According to r²SCAN+rVV10, the band of the twist of CH2 bonded to C and two Ru (one mode per cell) at the reacting site after the step Et* → CH2=CH2* + H* (earlier: Et is adsorbed alone) on adsorbate-free Ru(0001) (1.0 nm² surface cell) (remark: the product may have lower forms) has a band composition (share of the assigned motion) of 78 %. At the r²SCAN+rVV10 level, the band of the antisymmetric Si-O stretch of O bonded to two Si (the higher in wavenumber of 2 such; one mode per cell) at the reacting site after the step O-H* + O-SiMe2(NMe2)* → (O)2SiMe2* + HNMe2 (earlier: SiMe2(NMe2)2 binds at O-H and loses NMe2 as HNMe2) on a-SiO<sub>2</sub> terminated by OH at an areal density of 4.1 nm⁻² (1.5 nm² surface cell) (remark: one small patch, and a learned potential made the glass; the product may have lower forms) shows a band composition (share of the assigned motion) of 80 %.